| Compound | System | Functional | Remark | Free-surface segregation energy from an interstitial site in bulk TiSi2 (negative if bound) (solute on the TiSi2 fracture surface) [eV] |
|---|---|---|---|---|
| interstitial N at the metastable form of the coincidence interface of C54 TiSi2(001) with N-terminated wurtzite AlN(000-1) | area per solute 0.79 nm², commensurate at 4:9 surface cells, twist angle of 0.1°, in-plane strains of 2.5% and 1.9% in AlN, lattice axes labelled a < b < c | DFT (r2SCAN) | not checked against measurements; an idealized interface, with no sites tried inside the AlN; the clean interface may be only metastable; the fracture surfaces are metastable; the conductor would break within itself first | -2.59 |
| interstitial H at the coincidence interface of C54 TiSi2(001) with Si-terminated 3C-SiC(111) | one solute atom per 0.59 nm², matched at 3:7 surface cells, rotated by 10.7°, SiC strained by 1.6% and 1%, with a the shortest axis and c the longest | DFT (r2SCAN) | not checked against measurements; an idealized interface, with no sites tried inside the SiC | -0.90 |